Simulation summary

Calculations on AgPdZr (I4mm, no. 107) with SG4 yield a DOS near E_F (about ±0.4 eV) of 0.481 states/eV per atom. Calculations on Cu3Mg3S4Te2 (P3m1, no. 156) with DFT (LDA) yield a DOS near E_F (about ±0.4 eV) of 0.583 states/eV per atom. Calculations on Ta2MoCN2 (Ama2) with DFT (LDA) yield a DOS near E_F (about ±0.4 eV) of 0.220 states/eV per atom. With TM, we obtain for Zr2PbO2 (I4/mmm) a DOS near E_F (about ±0.4 eV) of 0.453 states/eV per atom. With DFT-PBEsol, we obtain for WIn2BiO8 (Cmmm) a DOS near E_F (about ±0.4 eV) of 0.109 states/eV per atom, an isotropic shear modulus μ (Hill approximation) of 67.74 GPa, an E_VRH of 178.3 GPa, a ν (Hill average) of 0.316, a longitudinal sound velocity v_l (polycrystalline) of 5.616 km/s and a v_t (polycrystal) of 2.913 km/s. With DFT-HSE06, we obtain for LaRuCo2 (C2/m) a DOS near E_F (about ±0.4 eV) of 0.456 states/eV per atom, a degree of spin polarisation around E_F of -14.72 % and a largest on-site spin moment of 1.992 μ_B. Calculations on inverse spinel ferroferric oxide (at 5 GPa) with AM05 yield a DOS near E_F (about ±0.4 eV) of 1.172 states/eV per atom and a degree of spin polarisation around E_F of -21.41 %. Calculations on Ca2ZnCdSi2 (C2/m) with optB88-vdW yield a DOS near E_F (about ±0.4 eV) of 0.254 states/eV per atom. Calculations on Pb4S7O (P1, no. 1) with DFT-PBEsol yield a DOS near E_F (about ±0.4 eV) of 0.361 states/eV per atom. Calculations on PtZrSe2Te2 (Cm, no. 8) with HSE06+D3(BJ) yield a DOS near E_F (about ±0.4 eV) of 0.162 states/eV per atom. Calculations on ScY2MgN (P4/mmm, no. 123) with HSE12s yield a DOS near E_F (about ±0.4 eV) of 0.486 states/eV per atom. Calculations on AlY5N6 (Cmmm, no. 65) (at the lattice parameters of Sc5AlN6) with DFT (LDA) yield a DOS near E_F (about ±0.4 eV) of 0.103 states/eV per atom. Calculations on CuZr4Mg (P4/mmm, no. 123) with DFT (LDA) yield a DOS near E_F (about ±0.4 eV) of 0.823 states/eV per atom. With DFT-HSE06, we obtain for MgMnSn (P4/nmm) a DOS near E_F (about ±0.4 eV) of 0.296 states/eV per atom, a highest phonon frequency at q = 0 for the cell used in the calculation of 230.5 cm^-1 and a largest on-site spin moment of 4.418 μ_B. With DFT-HSE06, we obtain for PtBa2 (R-3m, no. 166) a DOS near E_F (about ±0.4 eV) of 0.525 states/eV per atom. Calculations on TiTaC (I41md) with DFT-r2SCAN yield a DOS near E_F (about ±0.4 eV) of 0.570 states/eV per atom. With WC, we obtain for Ta2PtAl3 (P63/mmc) (on the lattice of Ta2NiAl3) a DOS near E_F (about ±0.4 eV) of 0.355 states/eV per atom. With DFT-PBEsol, we obtain for Ta4NbTiC6 (C2/m, no. 12) a DOS near E_F (about ±0.4 eV) of 0.313 states/eV per atom, an isotropic shear modulus μ (Hill approximation) of 226.1 GPa, an E_VRH of 551.4 GPa, a highest phonon frequency at q = 0 for the cell used in the calculation of 702.3 cm^-1, an alloy formation enthalpy from the Immm parent compounds TiTa2C3 and NbTa2C3 of -3.125 meV atom⁻¹ and a ν (Hill average) of 0.219. With WC, we obtain for Ti3ZrHf2N6 (C2/m, no. 12) a DOS near E_F (about ±0.4 eV) of 0.394 states/eV per atom. Calculations on V2MoN3 (R32) with DFT (LDA) yield a DOS near E_F (about ±0.4 eV) of 0.408 states/eV per atom. Calculations on TiVRu2 (P4/mmm) with DFT (LDA) yield a DOS near E_F (about ±0.4 eV) of 1.140 states/eV per atom and an alloy formation enthalpy from the Pm-3m parent compounds VRu and TiRu of 7.862 meV atom⁻¹. Calculations on ordered Cd0.5Hg0.5O (P4/mmm, no. 123) with rMS-RPBEl yield a DOS near E_F (about ±0.4 eV) of 0.197 states/eV per atom and an alloy formation enthalpy from the Fm-3m parent compounds CdO and HgO of 2.322 meV atom⁻¹. With r2SCAN+SOC, we obtain for In5N2PSb2 (Imm2) a DOS near E_F (about ±0.4 eV) of 0.119 states/eV per atom. With DFT-HSE06, we obtain for NbSc2SiO7 (Cm, no. 8) (remark: doubtful: a missing or small moment may come from starting with too little spin, or none) a DOS near E_F (about ±0.4 eV) of 0.175 states/eV per atom. With WC, we obtain for Sc3S4 (C2/m) a DOS near E_F (about ±0.4 eV) of 0.308 states/eV per atom. Calculations on In2AuAgZr8 (C2/m, no. 12) ((001)-plane biaxial strain: +1%) with DFT-HSE06 yield a DOS near E_F (about ±0.4 eV) of 0.700 states/eV per atom and an avg. in-plane stress (+ = tension) of 1.195 GPa. With DFT (LDA), we obtain for Ag2CuSbTe4 (Cmmm, no. 65) a DOS near E_F (about ±0.4 eV) of 0.493 states/eV per atom and a highest phonon frequency at q = 0 for the cell used in the calculation of 142.6 cm^-1. Calculations on CdPd2Pt2 (Immm, no. 71) with DFT-HSE06 yield a DOS near E_F (about ±0.4 eV) of 0.627 states/eV per atom. With DFT-HSE06, we obtain for Ga2Fe (Pmmm, no. 47) a DOS near E_F (about ±0.4 eV) of 0.269 states/eV per atom, an isotropic shear modulus μ (Hill approximation) of 45.32 GPa, an E_VRH of 112.8 GPa, a highest phonon frequency at q = 0 for the cell used in the calculation of 292.6 cm^-1, a largest on-site spin moment of 2.792 μ_B and a ν (Hill average) of 0.244. Calculations on AgBaSO (Pmmm, no. 47) with HSEsol yield a DOS near E_F (about ±0.4 eV) of 0.168 states/eV per atom. With AM05, we obtain for ordered SrMgAg2Al1.5In0.5 (Cm, no. 8) a DOS near E_F (about ±0.4 eV) of 0.413 states/eV per atom. With AM05, we obtain for B2 RuSc a DOS near E_F (about ±0.4 eV) of 0.923 states/eV per atom.